First-principles data

intermetallic Y₃PdCd₂ in P4/mmm, no. 123
functional: MS-PBEl
remark: doubtful: it includes the strain energy of another functional's geometry
ΔE_f: -0.6 eV/atom

intermetallic Ir₅Ni₃ in Cmmm, no. 65
functional: SevenNet-0 (machine-learned potential)
ΔE_f: 0.0 eV/atom

KCuC₂ (potassium copper carbide) in P4/mmm, no. 123
functional: DFT (PBEsol)
ΔE_f: 0.4 eV/atom

Hf₂Ti₄NiSb (hafnium titanium nickel antimonide) in Pm, no. 6
functional: AM05
remark: doubtful: it includes the strain energy of another functional's geometry
ΔE_f: -0.2 eV/atom

intermetallic Au₂CdZn in I4/mmm, no. 139
functional: vdW-DF3-opt2
remark: doubtful: it includes the strain energy of another functional's geometry
ΔE_f: -0.1 eV/atom

TaCoAgAl in F-43m
functional: DFT (PBEsol)
ΔE_f: 0.0 eV/atom

intermetallic Fe₃Co₄ in I4/mmm, no. 139
functional: DFT (PBEsol)
ΔE_f: 0.0 eV/atom

intermetallic Ag₂InGa₄ in C2/m, no. 12
functional: vdW-DF3-opt1
remark: doubtful: it includes the strain energy of another functional's geometry
ΔE_f: 0.1 eV/atom